{"formula": "CH3C(CH2)CH3 adsorbed on Mo(321)", "xc": "r²SCAN+rVV10//rev-vdW-DF2", "remark": "the same calculation in rev-vdW-DF2 missed its lab check", "adsorbate binding energy (negative = attractive) [eV]": -1.95, "ΔE_form (ref. CH4(g) and H2(g)) [eV]": 1.75}
{"formula": "EtCOOH adsorbed on amorphous Si3N4 with 4.3 NH2 and 4.3 NH per nm²", "case": "adsorbed as the whole molecule, 0.86 per square nanometre", "xc": "ωB97M-V//r²SCAN+rVV10", "remark": "not checked against measurements; one small patch, and a learned potential made the glass; the surface is metastable, as it has a lower form", "electronic adsorption energy ΔE_ads, exothermic negative [eV]": -1.00}
{"formula": "RhI3 adsorption on Si-terminated MnP-type RhSi(011), axes ordered b < a < c", "xc": "optB88-vdW//rev-vdW-DF2", "remark": "the same calculation in rev-vdW-DF2 missed its lab check", "adsorbate binding energy (negative = attractive) [eV]": -5.05, "formation energy relative to Rh(s), HI(g) and H2(g) [eV]": -4.16}
{"formula": "iPrOH adsorbed on amorphous Si2N2O with 1.7 NH2, 3.4 OH and 3.4 NH per nm²", "case": "adsorbed as the whole molecule, 0.85 per square nanometre", "xc": "HSE06-D3//r²SCAN+rVV10", "remark": "not checked against measurements; one small patch, and a learned potential made the glass; the surface is metastable, as it has a lower form", "electronic adsorption energy ΔE_ads, exothermic negative [eV]": -0.97}
{"formula": "W(110) with adsorbed HfI4 and no other surface species or termination layer", "case": "adsorbed as the whole molecule, 0.88 per square nanometre", "xc": "rev-vdW-DF2", "remark": "the same calculation in r2SCAN+rVV10 missed its lab check; partly dissociated, with a bond stretched by over 18%", "electronic adsorption energy ΔE_ads, exothermic negative [eV]": -5.01}
{"formula": "NH adsorbed on bare CoSi2(111), ending in a Si-Co-Si trilayer", "case": "coverage 0.91 per nm², intact", "xc": "r²SCAN+rVV10", "remark": "not checked against measurements; a bond of the surface opens", "electronic adsorption energy ΔE_ads, exothermic negative [eV]": -4.84}
{"formula": "PCl3 adsorption complex on Si0.5Ge0.5(100)-(2x1) at an hydrogen coverage of one atom per dimer atom", "case": "adsorbed as the whole molecule, 0.82 per square nanometre", "xc": "RPBE-D3//r²SCAN+rVV10", "remark": "not checked against measurements; one random arrangement of the alloy", "electronic adsorption energy ΔE_ads, exothermic negative [eV]": -0.32}
{"formula": "SiCl3N(CH3)2 adspecies on the Si termination of NiSi2(111)", "xc": "RPBE//rev-vdW-DF2", "remark": "the same calculation in rev-vdW-DF2 missed its lab check", "adsorbate binding energy (negative = attractive) [eV]": 0.34, "ΔE_form against gas-phase CH4, NH3, SiH4, HCl and H2 [eV]": 0.15}
{"formula": "GaBr3 adsorbed on hydroxylated α-Al2O3(0001), with 15.3 bridging OH per nm²", "case": "coverage 0.73 per nm², intact", "xc": "HSE06-D3//r²SCAN+rVV10", "remark": "not checked against measurements; counts from the monomer, though the vapour can be largely dimers", "electronic adsorption energy ΔE_ads, exothermic negative [eV]": -2.21}
{"formula": "Ti(NMe2)4 adsorbed on Si(100)-(2×1), with one H on each dimer atom", "case": "adsorbed as the whole molecule, 0.85 per square nanometre", "xc": "rev-vdW-DF2//r²SCAN+rVV10", "remark": "not checked against measurements", "electronic adsorption energy ΔE_ads, exothermic negative [eV]": -0.60}
{"formula": "SiPh(OMe)3 adsorbed on amorphous SiO2 with 4.1 F per nm²", "case": "adsorbed as the whole molecule, 0.69 per square nanometre", "xc": "RPBE-D3//r²SCAN+rVV10", "remark": "not checked against measurements; one small patch, and a learned potential made the glass; the surface is metastable, as it has a lower form", "electronic adsorption energy ΔE_ads, exothermic negative [eV]": -0.71}
{"formula": "SiCl2 adsorbed on Si-terminated tetragonal MoSi2(112) precovered with 3.2 CH per nm²", "case": "periodic surface cell of 1.24 square nanometres", "xc": "rev-vdW-DF2", "remark": "this method missed its lab check on clean surfaces; the surface itself rearranges", "adsorbate binding energy (negative = attractive) [eV]": -2.39, "E_ads − E_ads(clean surface), positive if weaker [eV]": -0.25}
{"formula": "GaEt3 adsorbed on bare C54-TiSi2(001)", "case": "adsorbed as the whole molecule, 0.64 per square nanometre", "xc": "rev-vdW-DF2", "remark": "not checked against measurements; the thin slab distorts; the surface is metastable, as it has a lower form; at best metastable, as a reacted form is lower in r2SCAN+rVV10", "electronic adsorption energy ΔE_ads, exothermic negative [eV]": -1.92}
{"formula": "cyclo[CH(SiH3)CHCHCHCH] adsorbed on Co/Si-terminated CoSi(100)", "xc": "rev-vdW-DF2", "remark": "this method missed its lab check; some starts fell apart, so it may be short-lived", "adsorbate binding energy (negative = attractive) [eV]": -2.11, "formation energy relative to SiH4(g), CH4(g) and H2(g) [eV]": 3.88}
{"formula": "CH3I adspecies on the Al termination of Al3Ta(110)", "xc": "r²SCAN+rVV10//rev-vdW-DF2", "remark": "the same calculation in rev-vdW-DF2 missed its lab check", "adsorbate binding energy (negative = attractive) [eV]": -0.49, "formation energy relative to CH4(g), HI(g) and H2(g) [eV]": 0.24}
{"formula": "CH2C(OH)CHCO adsorbed on Ru(0001)", "xc": "rev-vdW-DF2", "remark": "this method missed its lab check", "adsorbate binding energy (negative = attractive) [eV]": -3.54, "formation energy relative to CH4(g), H2O(g) and H2(g) [eV]": 3.49}
{"formula": "Zr(NMe2)4 adsorbed on bare Cu(111)", "case": "adsorbed as the whole molecule, 0.67 per square nanometre", "xc": "vdW-DF2", "remark": "the same calculation in r2SCAN+rVV10 missed its lab check", "electronic adsorption energy ΔE_ads, exothermic negative [eV]": -0.91}
{"formula": "AlMe2Cl adsorbed on hydroxylated monoclinic HfO2(-111), with 2.3 terminal OH and 2.3 bridging OH per nm²", "case": "adsorbed as the whole molecule, 0.76 per square nanometre", "xc": "RPA@PBEsol//r²SCAN+rVV10", "remark": "not checked against measurements; counts from the monomer, though the vapour can be largely dimers", "electronic adsorption energy ΔE_ads, exothermic negative [eV]": -2.19}
{"formula": "SiH3(NMe2) adsorbed on bare Ge(100), with buckled dimers (p(2×2))", "case": "adsorbed as the whole molecule, 0.78 per square nanometre", "xc": "RPBE-D3//r²SCAN+rVV10", "remark": "the same calculation in r2SCAN+rVV10 missed its lab check", "electronic adsorption energy ΔE_ads, exothermic negative [eV]": -0.96}
{"formula": "WCl4/WSi2(112) adsorption system (tetragonal phase, Si-terminated, 14.5 Si/nm² preadsorbed)", "case": "periodic surface cell of 1.24 square nanometres", "xc": "r²SCAN+rVV10//rev-vdW-DF2", "remark": "the same calculation in rev-vdW-DF2 missed its lab check on clean surfaces; the surface itself rearranges; an adsorbed state may be short-lived; the search may have missed a lower arrangement of the layer", "adsorbate binding energy (negative = attractive) [eV]": -3.02}
{"formula": "IrF5 adsorbed on the Ir (111) facet", "xc": "RPBE//rev-vdW-DF2", "remark": "the same calculation in rev-vdW-DF2 missed its lab check", "adsorbate binding energy (negative = attractive) [eV]": -2.15, "formation energy relative to Ir(s), HF(g) and H2(g) [eV]": 3.97}
{"formula": "TiCl4/hexagonal La2O3(0001) (clean)", "case": "adsorbed as the whole molecule, 0.83 per square nanometre", "xc": "RPBE-D3//r²SCAN+rVV10", "remark": "not checked against measurements", "electronic adsorption energy ΔE_ads, exothermic negative [eV]": -2.09}
{"formula": "CH3Br adsorbed on the N/Ti termination of TiN(100)", "xc": "r²SCAN+rVV10//rev-vdW-DF2", "remark": "the same calculation in rev-vdW-DF2 missed its lab check", "adsorbate binding energy (negative = attractive) [eV]": -0.58, "formation energy relative to CH4(g), HBr(g) and H2(g) [eV]": 0.27}
{"formula": "RuF4 adsorbed on CsCl-type RuSi(110) with Ru/Si termination", "xc": "optB88-vdW//rev-vdW-DF2", "remark": "the same calculation in rev-vdW-DF2 missed its lab check", "adsorbate binding energy (negative = attractive) [eV]": -4.17, "formation energy relative to Ru(s), HF(g) and H2(g) [eV]": -0.45}
{"formula": "N2 at the OH-terminated 4H-SiC(0001) surface, one OH per topmost Si", "case": "adsorbed as the whole molecule, 1.02 per square nanometre", "xc": "r²SCAN+rVV10", "remark": "not checked against measurements; an idealized termination", "electronic adsorption energy ΔE_ads, exothermic negative [eV]": -0.11}
{"formula": "CO adsorbed on hydroxylated bixbyite Y2O3(111), with 3.1 bridging OH per nm²", "case": "coverage 0.52 per nm², intact", "xc": "ωB97M-V//r²SCAN+rVV10", "remark": "not checked against measurements", "electronic adsorption energy ΔE_ads, exothermic negative [eV]": -0.32}
{"formula": "Al(Me-amd)Cl2 adsorbed on Al/Ni-terminated NiAl(110)", "case": "Me-amd: N,N'-dimethylacetamidinate", "xc": "optB88-vdW//rev-vdW-DF2", "remark": "the same calculation in rev-vdW-DF2 missed its lab check", "adsorbate binding energy (negative = attractive) [eV]": -1.66, "formation energy referenced to solid Al and gas-phase CH4, NH3, HCl and H2 [eV]": -1.07}
{"formula": "CH3CN adsorbed on Co(0001)", "xc": "r²SCAN+rVV10//rev-vdW-DF2", "remark": "the same calculation in rev-vdW-DF2 missed its lab check", "adsorbate binding energy (negative = attractive) [eV]": -1.96, "formation energy relative to CH4(g), NH3(g) and H2(g) [eV]": 1.88}
{"formula": "NH3 on (010)-oriented NiSi with a mixed Ni/Si terminating layer (crystal axes chosen so that b < a < c)", "xc": "rev-vdW-DF2", "remark": "this method missed its lab check", "adsorbate binding energy (negative = attractive) [eV]": -1.11}
{"formula": "PH3/monolayer MoS2, freestanding", "case": "adsorbed as the whole molecule, 0.72 per square nanometre", "xc": "r²SCAN+rVV10", "remark": "not checked against measurements", "electronic adsorption energy ΔE_ads, exothermic negative [eV]": -0.18}
{"formula": "atomic H adsorbed on bare cubic TaN(100), distorted", "case": "0.65/nm² coverage", "xc": "RPA@PBEsol//r²SCAN+rVV10", "remark": "not checked against measurements; distant slab atoms move, so it may depend on the cell's size; the thin slab distorts; the surface is metastable, as it has a lower form", "electronic adsorption energy ΔE_ads, exothermic negative [eV]": -2.75}
{"formula": "PtO adsorbed on the Pt (111) facet", "xc": "rev-vdW-DF2", "remark": "this method missed its lab check", "adsorbate binding energy (negative = attractive) [eV]": -4.07, "formation energy relative to Pt(s), H2O(g) and H2(g) [eV]": 2.19}